[B3LYP-D4/C-PCM with 12 explicit outer waters] [Ba(C6H5O7)(H2O)5]⁻(aq), dodecahedral, singlet, ligand bound by 1 alcohol OH and 2 carboxyl O, protonated at coordinated alcohol O; ligand, in any protonation state: citrate: mean d(Ba–OH, alcohol) = 2.728 Å, average bond distance between Ba and the carboxyl O of the ligand = 2.801 Å, average barium–water bond length = 2.852 Å, number of hydrogen bonds accepted from outer-sphere water molecules = 11